Calculated properties

DFT (r2SCAN) predicts that Sr2GaP2O8F2 (space group P21/c) has a shortest bond length from Ga to its first coordination sphere of 1.875 Å and a maximum first-shell Ga–neighbour separation r_max of 1.968 Å.
r²SCAN+D3(BJ) gives C2H12Ga2N2 (space group P21/c, monoclinic) a shortest bond length from Ga to its first coordination sphere of 1.564 Å and a maximum first-shell Ga–neighbour separation r_max of 1.578 Å.
DFT (r2SCAN) gives Al2InGa5As7Sb (space group Pm) a shortest bond length from Ga to its first coordination sphere of 2.436 Å and a maximum first-shell Ga–neighbour separation r_max of 2.507 Å.
hybrid DFT (HSE06) gives MgGa2SSe3 (space group P1) (remark: doubtful: two programs disagree under PBEsol) a shortest bond length from Ga to its first coordination sphere of 2.296 Å.
DFT (r2SCAN) gives Ir2Ga5 (space group C2/c, monoclinic) a shortest bond length from Ga to its first coordination sphere of 2.463 Å and a maximum first-shell Ga–neighbour separation r_max of 3.034 Å.
hybrid DFT (HSE06) gives β-digallium triselenide (space group Cc, monoclinic) a shortest bond length from Ga to its first coordination sphere of 2.337 Å and a maximum first-shell Ga–neighbour separation r_max of 2.472 Å.
rev-vdW-DF2 gives GaAs5 (space group Cc) a shortest bond length from Ga to its first coordination sphere of 2.459 Å and a maximum first-shell Ga–neighbour separation r_max of 2.498 Å.
DFT (r2SCAN) gives Zr2Ir2Al3Ga (space group Cm) a shortest bond length from Ga to its first coordination sphere of 2.552 Å and a maximum first-shell Ga–neighbour separation r_max of 3.198 Å.
DFT (r2SCAN) gives In3Ga4SbAs6 (space group Cm, monoclinic) a shortest bond length from Ga to its first coordination sphere of 2.455 Å and a maximum first-shell Ga–neighbour separation r_max of 2.626 Å.
DFT (r2SCAN) gives Na4AlGaF10 (space group C2/m, monoclinic) (+5.4% shear, axes [100] and [010]) (remark: doubtful: two programs disagree under PBEsol) a shortest bond length from Ga to its first coordination sphere of 1.882 Å and a maximum first-shell Ga–neighbour separation r_max of 1.907 Å.
hybrid DFT (HSE06) gives Ga2STe2 (space group Imm2, orthorhombic) (biaxially strained by -1.5% in the (100) plane) (remark: doubtful: two programs disagree under PBEsol) a shortest bond length from Ga to its first coordination sphere of 2.220 Å and a maximum first-shell Ga–neighbour separation r_max of 2.220 Å.
DFT (r2SCAN) gives InGaB2As4 (space group Cm) a shortest bond length from Ga to its first coordination sphere of 2.423 Å and a maximum first-shell Ga–neighbour separation r_max of 2.516 Å.
DFT (r2SCAN) predicts that InGaSbAs (space group Cm) has a shortest bond length from Ga to its first coordination sphere of 2.474 Å and a maximum first-shell Ga–neighbour separation r_max of 2.721 Å.
HSE06+D3 gives GaSF (space group P3m1, trigonal) (P = 2 GPa) (remark: doubtful: two programs disagree under rVV10) a shortest bond length from Ga to its first coordination sphere of 1.760 Å and a maximum first-shell Ga–neighbour separation r_max of 1.760 Å.
HSE06+D3 gives InGaAl4Se6 (space group Cm, monoclinic) a shortest bond length from Ga to its first coordination sphere of 2.490 Å and a maximum first-shell Ga–neighbour separation r_max of 2.506 Å.